DFT results

| crystal | space group | functional | remark | BaSrCl$_{4}$–BaSrI$_{4}$ mixing energy (R$\bar{3}$m endmembers as reference) [meV/atom] |
|---|---|---|---|---|
| rhombohedral BaSrI$_{3}$Cl | R3m | SevenNet-l3i5 (machine-learned potential) | doubtful: the cell and its end members may not have kept one structure | 50.82 |